Calculated properties

| compound | space group | method | heat of formation [eV per atom] | expt. |
|---|---|---|---|---|
| VO(OH) | Pnma | r2SCAN+U+rVV10 | -2.02 | - |
| Sc2MgC | No. 164 | r²SCAN | -0.44 | - |
| KYSn | No. 62 | r²SCAN | -0.47 | - |
| Bi2O2IBr | No. 99 | r2SCAN+rVV10 | -1.19 | - |
| GdScSb | No. 129 | PBE | -0.87 | - |
| CeOs2Si2 | I4/mmm | r²SCAN | -0.78 | - |
| SrCu2S2 | No. 12 | r²SCAN | -1.06 | - |
| CuBF5 | P21 | r²SCAN | -2.47 | - |
| Rb4Sn3Br12 | No. 148 | r2SCAN+rVV10 | -1.32 | - |
| BaCaSn | No. 194 | optB86b-vdW | -0.67 | - |
| ScFe2Ga | No. 139 | r²SCAN | -0.10 | - |
| alpha-germanium(II) selenide | - | rev-vdW-DF2 | -0.23 | formation enthalpy = -50.3 kJ/mol, or -0.261 eV/atom (298.15 K, fluorine combustion calorimetry) |
| Pb2CuGe2O7 | No. 15 | r²SCAN | -1.44 | - |
| Ag2Mn3F12 | No. 5 | PBE | -2.04 | - |
| ZrSnSe3 | No. 62 | r2SCAN+rVV10 | -1.14 | - |
| OsBe2 | No. 139 | PBE | -0.10 | - |
| Li2Lu4O7 | C2/c | r²SCAN | -3.43 | - |
| potassium hexafluorobismuthate(V) (KBiF6) | No. 225 | PBE0 | -2.27 | - |
| LuCrB4 | No. 55 | r²SCAN | -0.73 | - |
| Mn2VN4 | No. 227 | r²SCAN | -0.63 | - |
| La3Sn2Si | No. 62 | r²SCAN | -0.85 | - |
| CsPaF6 | No. 67 | r2SCAN+rVV10 | -3.92 | - |
| CuPdGaGeSe4 | No. 82 | r2SCAN+rVV10 | -0.30 | - |
| LaFeNi8Si4 | I4/mcm | r²SCAN | -0.54 | - |
| KAl(CO3)2 | No. 148 | PBE | -1.93 | - |
| ZrTiAsO | No. 129 | r²SCAN | -1.94 | - |
| Li2Co3FeO8 | No. 166 | r²SCAN | -1.59 | - |
| TlAcSe2 | No. 194 | r2SCANh | -1.71 | - |
| AlCr3S6 | Imm2 | r²SCAN | -1.11 | - |
| Ni2TaSe3 | No. 11 | r2SCAN+rVV10 | -0.60 | - |
| BaCu2SiSe4 | I222 | r2SCAN+rVV10 | -0.87 | - |
| Ra2SnBr3Cl3 | No. 62 | HSEsol | -2.03 | - |